Computed values

formula & symmetry & system & method & remark & result \\
\hline
Ti2SrPbO6 & P4mm, tetragonal & - & LDA & doubtful: it includes the strain energy of another functional's geometry & formation enthalpy -3.10 eV/atom \\
Pb4S3Se & R-3m, rhombohedral & -2% biaxial strain in the (0001) plane & PBEsol & - & volume 25.8 Å3/atom \\
TiSi3C4 & P3m1 & - & GFN1-xTB (tight binding) & - & directional harmonic mean hole mass ⟨1/m_h*⟩⁻¹ 1.326 m₀; modulus of rigidity (Hill average) 88.71 GPa; Young's modulus (Voigt–Reuss–Hill average) 230.1 GPa; C11 355.5 GPa; C12 132.1 GPa \\
MoTa5C6 & C2/m, monoclinic & - & PBEsol & - & formation enthalpy -0.55 eV/atom \\